DFT results

DFT-PBEsol gives Gd3O (#182) a V/N of 23.0 A^3/atom. DFT-HSE06 predicts that ordered Ti2NiSi1.5Ge0.5 (#38) has an average DOS within approximately ±0.2 eV of the Fermi level of 0.364 states/eV per atom. DFT-r2SCAN predicts that RbAgC2 (#131) has an electron effective mass of 0.41 m_0. PET-OMat-S (machine-learned potential) predicts that Mn2Ni3AlS8 (R-3m) has an E_form of -0.52 eV per atom. DFT-HSE06 gives SrCu3Ge4O12 (#204) (ε_biax = +2% in the (001) plane, all other strains zero) a computed bandgap energy of 3.27 eV. DFT-PBEsol predicts that ordered Ba0.5Sr0.5AsO3 (#8) has an E_form of -1.99 eV per atom. rev-vdW-DF2 gives SO3 (sulfuric anhydride) (#14) (strained +6.75% in shear between [001] and [010]) an electron effective mass of 0.82 m_0. DFT-HSE06 gives V4O9 (#62) (uniaxially strained by +1.5% along [010]) a magnetization M of 0.15 μ_B/atom. DFT-PBEsol predicts that Rb2KI3Br6 (C2/m) has an electron effective mass of 0.73 m_0. PET-MAD-S 1.6 (machine-learned potential) gives Mg4Hg2STe5 (#156) (remark: without LO-TO splitting) a maximum zone-center phonon frequency (no LO-TO splitting) of 266 1/cm. DFT-r2SCAN gives HfNi2Sb (#225) (remark: doubtful: it includes the strain energy of another functional's geometry) an E_form of -0.40 eV per atom. HLE17 predicts that Li2Ba2AsBi (#187) (cell parameters taken from Li2Ba2SbBi) (remark: doubtful) has an electron effective mass of 0.28 m_0. DFT-PBEsol predicts that UIr2Si2 (#139) has an E_form of -0.77 eV per atom. GW (G₀W₀@HSE06) predicts that Cs2BaSrTe2F2 (P4mm) (at 3 GPa) has a computed bandgap energy of 2.64 eV. WC predicts that FeNiSe4 (#14) has an average DOS within approximately ±0.4 eV of the Fermi level of 0.655 states/eV per atom, a spin polarization around the Fermi energy of 0.16 % and a maximum local spin moment of 0.086 μ_B. DFT-PBEsol predicts that KAg2PS4 (I-42m) has a softest optical mode frequency at q = 0 (negative if unstable) of 25.56 1/cm, an ε∞ (isotropic average) of 6.274 and a static refractive index n(0) averaged over directions of 2.505.